Calculations on the oxidation of the Si–Sn linkage in the SiGeSn model compound SiF3–SnH3 with AcOOH in H2O (3 further explicit waters, etchant at 1 mol/L, multistep oxidation) with LC-ωPBE-D3(BJ)/SMD//B3LYP-D4 (remark: this method missed its lab check) yield a largest free energy barrier at 25 °C measured from the reactants or any preceding minimum of 54.6 kJ/mol and a lg(k/s⁻¹) per bond from Eyring theory at 25 °C and c(etchant) = 1 mol/L of 3.2.
Calculations on the aqueous cleavage of the Hf-O bond of Hf(OH)3-OAl(OH)2(H2O) (a cluster model of doped or mixed HfO2) by H3PO4 (3 further explicit waters, etchant at 1 mol/L, a path on which the metal first binds the new group) with ωB97M-V/SMD//B3LYP-D4 (remark: this method missed its lab check; the metal has fewer neighbors than in many solids, so may react far more easily than its film; the metal may hold too few waters; ωB97M-V's barriers on metals are below measured ones; forms with a further bridge, which can be much lower, were left out) yield a largest free energy barrier at 25 °C measured from the reactants or any preceding minimum of 66.2 kJ/mol and a lg(k/s⁻¹) per bond from Eyring theory at 25 °C and c(etchant) = 1 mol/L of 1.2.
Calculations on the wet-etch step in which aqueous OH⁻ breaks the Ge-H bond of SiGe (modeled as the cluster Ge(GeH3)2(SiH3)-H) (3 further explicit waters, etchant at 1 mol/L, direct path with no adduct) with LC-ωPBE-D3(BJ)/SMD//B3LYP-D4 (remark: this method missed its lab check; ωB97M-V's barriers for Ge and SiGe are far above those from measured etch rates) yield a largest free energy barrier at 25 °C measured from the reactants or any preceding minimum of 132.0 kJ/mol and a lg(k/s⁻¹) per bond from Eyring theory at 25 °C and c(etchant) = 1 mol/L of -10.3.
With DLPNO-CCSD(T)/CBS//B3LYP-D4 plus ωB97M-V/SMD solvation, we obtain for the aqueous cleavage of the Al-N bond of Al(OH)2(H2O)-NHAl(OH)2(H2O) (a cluster model of AlN) by HCl (3 further explicit waters, etchant at 1 mol/L, its parts already together, a path on which the metal first binds the new group) (remark: this method missed its lab check; the metal has fewer neighbors than in many solids, so may react far more easily than its film; the metal may hold too few waters; ωB97M-V's barriers on metals are below measured ones; forms with a further bridge, which can be much lower, were left out) a largest free energy barrier at 25 °C measured from the reactants or any preceding minimum of 52.8 kJ/mol and a common logarithm of the transition-state theory (TST) rate per bond per second with 1 molar pre-associated etchant at 25 °C of 3.5.
With ωB97M-V/SMD//B3LYP-D4, we obtain for the aqueous cleavage of the Ga-O bond of Ga(OH)2(H2O)-OZn(OH)(H2O)2 (a cluster model of an oxide of In, Ga, Zn or Sn, such as IGZO or ITO) by acid hydrolysis with H3O⁺ (3 further explicit waters, etchant at 1 mol/L, hydrolysis) (remark: this method missed its lab check; the metal has fewer neighbors than in many solids, so may react far more easily than its film; the metal may hold too few waters; ωB97M-V's barriers on metals are below measured ones; forms with a further bridge, which can be much lower, were left out) a largest free energy barrier at 25 °C measured from the reactants or any preceding minimum of 69.7 kJ/mol and a lg(k/s⁻¹) per bond from Eyring theory at 25 °C and c(etchant) = 1 mol/L of 0.6.
With r2SCAN-D4/SMD//B3LYP-D4, we obtain for the aqueous cleavage of the Si-Si bond of SiH2(OH)-SiH2BH3⁻ (a cluster model of boron-doped silicon) by HF (3 further explicit waters, etchant at 1 mol/L, associative path) (remark: this method missed its lab check) a largest free energy barrier at 25 °C measured from the reactants or any preceding minimum of 120.5 kJ/mol and a lg(k/s⁻¹) per bond from Eyring theory at 25 °C and c(etchant) = 1 mol/L of -8.3.
With DLPNO-CCSD(T)/CBS//B3LYP-D4 plus ωB97M-V/SMD solvation, we obtain for Si–O bond cleavage in Si(OSiH3)(OH)2-OSiH3 (a cluster model of SiO2) by H2O2 in aqueous solution with the reagent's O–O bond left intact (3 further explicit waters, etchant at 1 mol/L, associative path) (remark: this method missed its lab check) a largest free energy barrier at 25 °C measured from the reactants or any preceding minimum of 92.3 kJ/mol and a lg(k/s⁻¹) per bond from Eyring theory at 25 °C and c(etchant) = 1 mol/L of -3.4.
Calculations on the aqueous cleavage of the Si-H bond of SiH(SiH3)2-H (a cluster model of silicon) by water (helped by ethylenediamine) (3 further explicit waters, etchant at 1 mol/L, associative path) with ωB97M-V/C-PCM//B3LYP-D4 (remark: this method missed its lab check) yield a largest free energy barrier at 25 °C measured from the reactants or any preceding minimum of 83.8 kJ/mol and a lg(k/s⁻¹) per bond from Eyring theory at 25 °C and c(etchant) = 1 mol/L of -1.9.
Calculations on Ge–Si bond cleavage in Ge(SiH3)(OH)2-SiH3 (a cluster model of SiGe) by NH3 in aqueous solution (3 further explicit waters, etchant at 1 mol/L, an alternative to the lowest path found, associative path) with LC-ωPBE-D3(BJ)/SMD//B3LYP-D4 (remark: this method missed its lab check; ωB97M-V's barriers for Ge and SiGe are far above those from measured etch rates) yield a largest free energy barrier at 25 °C measured from the reactants or any preceding minimum of 152.9 kJ/mol.
With ωB97M-V/C-PCM//B3LYP-D4, we obtain for the combined attack of H3PO4(aq) and H3O⁺(aq) that cleaves the Si–N bond in silicon nitride modeled as the cluster Si(NHSiH3)3-NH2 (3 further explicit waters, etchant at 1 mol/L, its parts already together, associative path) (remark: this method missed its lab check; ωB97M-V's Si-N barriers are far below those from measured etch rates) a largest free energy barrier at 25 °C measured from the reactants or any preceding minimum of 10.3 kJ/mol and a common logarithm of the transition-state theory (TST) rate per bond per second with 1 molar pre-associated etchant at 25 °C of 11.0.
Calculations on aqueous-phase Si–N bond cleavage by H2O in the silicon nitride model cluster Si(NH2)3-NHSiH3 (3 further explicit waters, in pure water, associative path) with r2SCAN-D4/SMD//B3LYP-D4 (remark: this method missed its lab check; ωB97M-V's Si-N barriers are far below those from measured etch rates) yield a largest free energy barrier at 25 °C measured from the reactants or any preceding minimum of 64.7 kJ/mol and a lg(k/s⁻¹) per bond from Eyring theory in pure H2O at 25 °C of 1.5.
Calculations on the cleavage of the B–O bond in the borosilicate glass model cluster B(OH)2-OSi(OH)3 by aqueous NH3 (3 further explicit waters, etchant at 1 mol/L, associative path) with r2SCAN-D4/SMD//B3LYP-D4 (remark: this method missed its lab check) yield a largest free energy barrier at 25 °C measured from the reactants or any preceding minimum of 88.4 kJ/mol and a lg(k/s⁻¹) per bond from Eyring theory at 25 °C and c(etchant) = 1 mol/L of -2.7.
Calculations on H2PO4⁻-assisted hydrolysis of the Si–N bond in SiF3-NHSiH3 (a silicon nitride cluster model) in aqueous solution (3 further explicit waters, etchant at 1 mol/L, associative path) with ωB97M-V/C-PCM//B3LYP-D4 (remark: this method missed its lab check; ωB97M-V's Si-N barriers are far below those from measured etch rates) yield a largest free energy barrier at 25 °C measured from the reactants or any preceding minimum of 47.2 kJ/mol and a lg(k/s⁻¹) per bond from Eyring theory at 25 °C and c(etchant) = 1 mol/L of 4.5.
Calculations on the acid hydrolysis of the Si–C bond in Si(OH)3-CH2CH2SiH3 (a cluster model of SiC or SiCO) by H3O⁺ in aqueous solution (3 further explicit waters, etchant at 1 mol/L, an alternative to the lowest path found, direct path with no adduct) with PBE0-D3(BJ)/SMD//B3LYP-D4 (remark: this method missed its lab check; probably too high, as the hydronium must stay beside the bond) yield a largest free energy barrier at 25 °C measured from the reactants or any preceding minimum of 207.1 kJ/mol.
Calculations on the rupture of the Si–N linkage of Si(OH)3-NHSiH3, a molecular model of silicon nitride, by F⁻ together with NH4⁺ in aqueous medium (3 further explicit waters, etchant at 1 mol/L, its parts already together, associative path) with ωB97M-V/SMD//B3LYP-D4 (remark: this method missed its lab check; ωB97M-V's Si-N barriers are far below those from measured etch rates) yield a largest free energy barrier at 25 °C measured from the reactants or any preceding minimum of 38.5 kJ/mol and a common logarithm of the transition-state theory (TST) rate per bond per second with 1 molar pre-associated etchant at 25 °C of 6.0.
Calculations on the aqueous hydrolysis of the silicon model compound Si(OH)3-SiH2OH at the Si-Si bond (3 further explicit waters, in pure water, an alternative to the lowest path found, associative path) with ωB97M-V/C-PCM//B3LYP-D4 (remark: this method missed its lab check) yield a largest free energy barrier at 25 °C measured from the reactants or any preceding minimum of 111.2 kJ/mol.
With ωB97M-V/SMD//B3LYP-D4, we obtain for Ga–P bond cleavage in Ga(OH)2(H2O)-PH2 (a cluster model of GaP) by HCl in aqueous solution (3 further explicit waters, etchant at 1 mol/L, its parts already together, a path on which the metal first binds the new group) (remark: this method missed its lab check; the metal has fewer neighbors than in many solids, so may react far more easily than its film; the metal may hold too few waters; ωB97M-V's barriers on metals are below measured ones) a largest free energy barrier at 25 °C measured from the reactants or any preceding minimum of 73.6 kJ/mol and a common logarithm of the transition-state theory (TST) rate per bond per second with 1 molar pre-associated etchant at 25 °C of -0.1.
With LC-ωPBE-D3(BJ)/SMD//B3LYP-D4, we obtain for the aqueous cleavage of the Si-N bond of Si(NH2)2(OH)-NHSiH3 (a cluster model of silicon nitride) by HCl (3 further explicit waters, etchant at 1 mol/L, its parts already together, associative path) (remark: this method missed its lab check; probably overstates the barrier, as another protonated group would leave first; ωB97M-V's Si-N barriers are far below those from measured etch rates) a largest free energy barrier at 25 °C measured from the reactants or any preceding minimum of 103.9 kJ/mol and a common logarithm of the transition-state theory (TST) rate per bond per second with 1 molar pre-associated etchant at 25 °C of -5.4.
Calculations on the oxidation of the Si-Si bond in the silicon cluster model SiH(OH)2-SiH3 by H2O2 in aqueous solution (3 further explicit waters, etchant at 1 mol/L, multistep oxidation) with PBE0-D3(BJ)/SMD//B3LYP-D4 (remark: this method missed its lab check) yield a largest free energy barrier at 25 °C measured from the reactants or any preceding minimum of 81.4 kJ/mol and a lg(k/s⁻¹) per bond from Eyring theory at 25 °C and c(etchant) = 1 mol/L of -1.5.
With ωB97M-V/SMD//B3LYP-D4, we obtain for the aqueous cleavage of the Ge-Ge bond of GeH(GeH3)2-GeH3 (a cluster model of germanium) by water (3 further explicit waters, in pure water, an alternative to the lowest path found, direct path with no adduct) (remark: this method missed its lab check; rough, as a constrained structure stands in for a saddle; ωB97M-V's barriers for Ge and SiGe are far above those from measured etch rates) a largest free energy barrier at 25 °C measured from the reactants or any preceding minimum of 178.3 kJ/mol.
Calculations on the aqueous cleavage of the Si-O bond of Si(OH)3-OAl(OH)3⁻ (a cluster model of a silicate of Al) by OH⁻ (3 further explicit waters, etchant at 1 mol/L, associative path) with ωB97M-V/SMD//B3LYP-D4 (remark: this method missed its lab check; continuum solvation is poor at so high a charge; the metal has fewer neighbors than in many solids, so may react far more easily than its film; the metal may hold too few waters; forms with a further bridge, which can be much lower, were left out) yield a largest free energy barrier at 25 °C measured from the reactants or any preceding minimum of 74.5 kJ/mol and a lg(k/s⁻¹) per bond from Eyring theory at 25 °C and c(etchant) = 1 mol/L of -0.3.
Calculations on the reaction of water with Ge(GeH3)2F-H (a cluster model for germanium) that breaks the Ge-H bond in aqueous solution (3 further explicit waters, in pure water, associative path) with ωB97M-V/SMD//B3LYP-D4 (remark: this method missed its lab check; ωB97M-V's barriers for Ge and SiGe are far above those from measured etch rates) yield a largest free energy barrier at 25 °C measured from the reactants or any preceding minimum of 140.7 kJ/mol and a lg(k/s⁻¹) per bond from Eyring theory in pure H2O at 25 °C of -11.8.
Calculations on the H3PO4-facilitated splitting of the Si–N linkage of Si(NH2)3-NHSiH3 (a molecular model of silicon nitride) by water in aqueous media (3 further explicit waters, etchant at 1 mol/L, an alternative to the lowest path found, associative path) with PBE0-D3(BJ)/SMD//B3LYP-D4 (remark: this method missed its lab check; ωB97M-V's Si-N barriers are far below those from measured etch rates) yield a largest free energy barrier at 25 °C measured from the reactants or any preceding minimum of 73.9 kJ/mol.
With LC-ωPBE-D3(BJ)/SMD//B3LYP-D4, we obtain for H3PO4-assisted hydrolysis of the Si–O bond in Si(CH3)(OH)2-OSi(OH)3 (a low-k organosilicate cluster model) in aqueous solution (3 further explicit waters, etchant at 1 mol/L, direct path with no adduct) (remark: this method missed its lab check) a largest free energy barrier at 25 °C measured from the reactants or any preceding minimum of 84.2 kJ/mol and a lg(k/s⁻¹) per bond from Eyring theory at 25 °C and c(etchant) = 1 mol/L of -2.0.